Simulation summary

optB88-vdW//rev-vdW-DF2 predicts that the elementary step CH2C(O)O* + * → CHC(O)O* + H* on Mo(110) (remark: not checked against measurements) has a reaction energy (each species adsorbed separately) of 0.09 eV.
LAK + Boltzmann transport with a constant mean free path predicts that 1T-PtTe2 (r2SCAN-relaxed structure) (remark: the same calculation in r2SCAN missed its lab check; without dispersion, so weakly bound layers or chains may lie too far apart) has an ordinary weak-field Hall coefficient at 295 K (negative if electron-like) (field along a) of -13.0 ×10⁻¹⁰ m³/C, an ordinary weak-field Hall coefficient at 295 K (negative if electron-like) (field along c) of -7.94 ×10⁻¹⁰ m³/C and an ordinary weak-field Hall coefficient at 295 K (negative if electron-like) (averaged over directions) of -11.3 ×10⁻¹⁰ m³/C.
HSE06 on r²SCAN geometries predicts that an O atom (bonded to 2 In and 1 Ga; to 2 In, 1 Ga and 1 Zn without the defect; 2.47 Å from the defect) at an O vacancy holding one H (charge -1; as H on metal; the missing O was bonded to 3 In and 1 Ga; nearest metals Ga at 2.0 Å, In at 2.3 Å, In at 2.3 Å, In at 2.8 Å and Zn at 3.5 Å) in amorphous indium gallium zinc oxide with an atomic ratio of In:Ga:Zn = 3:2:1 (remark: such values missed their lab check; a learned potential made the glass; it may ionize in a larger cell; metals trap two of the electrons, and in HSE06 such forms are almost never as stable as charge +1; includes a lasting rearrangement of the glass) has a quadrupole coupling C_Q of ¹⁷O of 5.25 MHz.
optB88-vdW//rev-vdW-DF2 predicts that HCl* on γ-TiAl(110) with Al termination (remark: the same calculation in rev-vdW-DF2 missed its lab check on binding energies) has a harmonic free energy of adsorption at 10 Pa (200 °C) of 0.67 eV, a harmonic free energy of adsorption at 10 Pa (300 °C) of 0.87 eV and a harmonic free energy of adsorption at 10 Pa (400 °C) of 1.05 eV.
PBEsol ΔSCF on r²SCAN+rVV10 geometries gives a surface Hf atom (bonded to 6 O, and to F of the adsorbate; 3.1 Å below the adsorbate-free surface's top heavy atom) beside reacted ClF3 (split into ClF (with no bond to the surface) and 2 × F (on Hf)) on HfO2 (amorphous, 6.7 surface OH per nm²) (coverage 0.84 × 10¹⁴ cm⁻²) (remark: its lab check passed, but had no case like this; one small patch, and a learned potential made the glass; its calibration, in a metal, may not carry over; other products may be lower; less sure for a transition metal in a compound) a core-level Hf 4f7/2 binding energy (from the vacuum level of the adsorbate-free surface, calibrated to one measured line) of 20.46 eV.
LAK on r²SCAN geometries predicts that an O atom (bonded to 2 In and 1 Ga; 2.84 Å from the defect) at interstitial H (charge -1; as H on metal; nearest metals In at 1.8 Å, In at 2.1 Å, Ga at 2.9 Å, In at 3.0 Å and Ga at 3.4 Å) in amorphous indium gallium zinc oxide with an atomic ratio of In:Ga:Zn = 2:3:1 (remark: such values missed their lab check; a learned potential made the glass; usually not the lowest form at this charge; the sign means little, as η is near 1) has a quadrupole coupling C_Q of ¹⁷O of -3.81 MHz.
scalar-relativistic LDA gives an isolated pair of neutral Ti and Mo atoms (lowest electronic state found, relative to the separate atoms) (remark: not checked against measurements) an interaction energy (0.6 Å apart) of 887.0 eV, an interaction energy (0.7 Å apart) of 516.7 eV, an interaction energy (0.8 Å apart) of 293.4 eV, an interaction energy (0.9 Å apart) of 167.9 eV, an interaction energy (1 Å apart) of 96.98 eV and an interaction energy (1.1 Å apart) of 55.46 eV.
B2GP-PLYP-D3(BJ)//ωB97X-D3(BJ) gives the gas-phase dissociative electron attachment e⁻ + GaMe3(PH3) → GaMe2(PH3)⁻ + CH3 (remark: not checked against measurements) a thermochemical threshold energy at 0 K of 2.46 eV.